First-principles data

DFT (r2SCAN) gives Ga replacing Al (Ga$_{Al}$) in YMnAlS$_4$ in Imma (substitution level 1/4) (remark: not the ground state) an a-axis lattice constant of 7.491 Å, a lattice parameter b of 7.564 Å, a cell parameter along the c axis of 10.58 Å, a mean distance between the dopant and its 4 nearest neighbours of 2.317 Å and a change in average atomic volume of 0.191 %.

DFT (r2SCAN) predicts that HfPtPd$_2$ in P4/mmm has an a-axis lattice constant of 3.970 Å and a cell parameter along the c axis of 4.029 Å.